1. CsRbI₂ (P4/mmm), V_I⁰ center, 32-atom cell: DFT (PBEsol) average outward movement of the atoms coordinating the defect site 0.030 Å, largest displacement of a host atom 0.071 Å
2. Sc2InAlN4 (P2/m), neutral Sc-on-In antisite, 32-atom cell: r2SCAN meta-GGA average outward movement of the atoms coordinating the defect site -0.041 Å, largest displacement of a host atom 0.050 Å
3. HfPtS₂Se₂ (Pm), V_S⁰ center (next to 1 Hf and 2 Pt), 24-atom cell: rev-vdW-DF2 average outward movement of the atoms coordinating the defect site 0.031 Å, largest displacement of a host atom 0.123 Å
4. SnBr₂ (Pnma), V_Sn⁰ center, 24-atom cell: rev-vdW-DF2 average outward movement of the atoms coordinating the defect site 0.003 Å, largest displacement of a host atom 1.029 Å
5. InAlAsP (P3m1), P_Al⁰ center, 36-atom cell: r2SCAN meta-GGA average outward movement of the atoms coordinating the defect site 0.041 Å, largest displacement of a host atom 0.122 Å
6. α-LiAlO₂ (R-3m), V_O⁰ center, 28-atom cell: DFT-LDA average outward movement of the atoms coordinating the defect site 0.011 Å, largest displacement of a host atom 0.062 Å
7. WZr₃S₂Se₆ (P3m1), V_Se⁰ center (site 3 of 6), 36-atom cell: rVV10 average outward movement of the atoms coordinating the defect site 0.252 Å, largest displacement of a host atom 0.560 Å
8. NaLiClBr (R3m), V_Br⁰ center, 28-atom cell: DFT (PBE) average outward movement of the atoms coordinating the defect site -0.018 Å, largest displacement of a host atom 0.151 Å
9. Ge2SnSiO8 (P1), neutral Si-on-Ge antisite (site 1 of 2), 36-atom cell: DFT (PBEsol) average outward movement of the atoms coordinating the defect site -0.126 Å, largest displacement of a host atom 0.175 Å
10. TaNbVN₃ (Amm2), neutral vanadium on the tantalum site, 30-atom cell: DFT (PBE) average outward movement of the atoms coordinating the defect site -0.024 Å, largest displacement of a host atom 0.043 Å
11. Ge₂SiN₄ (I-42d), V_Ge⁰ center, 28-atom cell: r2SCAN meta-GGA average outward movement of the atoms coordinating the defect site 0.062 Å, largest displacement of a host atom 0.107 Å
12. MgCdZnO₃ (Cm), Mg_Zn⁰ center, under +1% of biaxial strain in the (11-20) plane, 24-atom cell: DFT (PBEsol) average outward movement of the atoms coordinating the defect site -0.016 Å, largest displacement of a host atom 0.030 Å
13. MnHfO₃ (R3c), V_O⁰ center, 40-atom cell: DFT-LDA average outward movement of the atoms coordinating the defect site -0.056 Å, largest displacement of a host atom 0.102 Å
14. Cd₃Zn₃TeS₂Se₃ (P31m), Te_Cd⁰ center, 36-atom cell: DFT (PBE) average outward movement of the atoms coordinating the defect site 0.099 Å, largest displacement of a host atom 0.216 Å
15. Hf₃As₂S₃ (P-62m), As_S⁰ center, 24-atom cell: r2SCAN meta-GGA average outward movement of the atoms coordinating the defect site 0.062 Å, largest displacement of a host atom 0.121 Å
16. KMo2AgC2 (P-6m2), neutral Mo vacancy, 24-atom cell: DFT (PBE) average outward movement of the atoms coordinating the defect site 0.185 Å, largest displacement of a host atom 0.197 Å
17. In2GaAlP4 (Pmm2), neutral P vacancy (next to 2 Ga and 2 In), 32-atom cell: DFT (PBEsol) average outward movement of the atoms coordinating the defect site -0.182 Å, largest displacement of a host atom 0.488 Å
18. LaYNb₂O₈ (C2), La_Nb⁰ center (site 2 of 2), 24-atom cell: DFT (PBE) average outward movement of the atoms coordinating the defect site 0.416 Å, largest displacement of a host atom 0.523 Å
19. CdO (Imm2), neutral O vacancy, under -1% of biaxial strain in the (110) plane, 32-atom cell: DFT (PBEsol) average outward movement of the atoms coordinating the defect site -0.264 Å, largest displacement of a host atom 0.282 Å
20. InAlAsSb (Pmm2), neutral As-on-In antisite, 32-atom cell: DFT (PBE) average outward movement of the atoms coordinating the defect site -0.022 Å, largest displacement of a host atom 0.089 Å
21. InGa₃Te₂Se₂ (P3m1), V_Se⁰ center (site 2 of 2), 32-atom cell: PBE+D3(BJ) (remark: doubtful: the cell, or its vacuum, may be too small for this result) average outward movement of the atoms coordinating the defect site 0.765 Å, largest displacement of a host atom 0.785 Å
22. wurtzite AlN, V_N⁰ center, under -0.5% of biaxial strain in the (0001) plane, 36-atom cell: DFT (PBEsol) average outward movement of the atoms coordinating the defect site -0.022 Å, largest displacement of a host atom 0.060 Å
23. SnSiO4 (P2), neutral O vacancy (site 4 of 6), 36-atom cell: DFT (PBEsol) average outward movement of the atoms coordinating the defect site -0.296 Å, largest displacement of a host atom 0.447 Å
24. ScInAlGaO6 (R3), neutral Ga vacancy, 40-atom cell: DFT (PBEsol) average outward movement of the atoms coordinating the defect site 0.230 Å, largest displacement of a host atom 0.360 Å
25. HfZrSi₂O₈ (I-4m2), Hf_Si⁰ center (site 1 of 2), 36-atom cell: DFT (PBEsol) average outward movement of the atoms coordinating the defect site 0.226 Å, largest displacement of a host atom 0.248 Å
26. WMoS₄ (P-6m2), W_S⁰ center (next to 3 Mo), 24-atom cell: rev-vdW-DF2 average outward movement of the atoms coordinating the defect site -0.058 Å, largest displacement of a host atom 0.090 Å
27. Bi₂O₂Te (I4/mmm), Te_Bi⁰ center, 25-atom cell: DFT-LDA average outward movement of the atoms coordinating the defect site -0.119 Å, largest displacement of a host atom 0.124 Å
28. GaAlP₂ (R3m), V_P⁰ center (next to 1 Al and 3 Ga), 28-atom cell: DFT (PBE) average outward movement of the atoms coordinating the defect site -0.181 Å, largest displacement of a host atom 0.191 Å
29. Si7C3 (Cm), neutral Si vacancy (site 7 of 7), 30-atom cell: DFT (PBE) average outward movement of the atoms coordinating the defect site -0.026 Å, largest displacement of a host atom 2.072 Å
30. HfTiN₂ (P4/mmm), V_N⁰ center (next to 4 Hf and 2 Ti), 32-atom cell: DFT (PBE) average outward movement of the atoms coordinating the defect site 0.032 Å, largest displacement of a host atom 0.046 Å
31. RuNiAl₂ (P4/mmm), V_Al⁰ center, 32-atom cell: DFT (PBEsol) average outward movement of the atoms coordinating the defect site -0.021 Å, largest displacement of a host atom 0.056 Å
32. GeBiSbTe₄ (R3m), V_Sb⁰ center, 28-atom cell: rev-vdW-DF2 average outward movement of the atoms coordinating the defect site -0.041 Å, largest displacement of a host atom 0.404 Å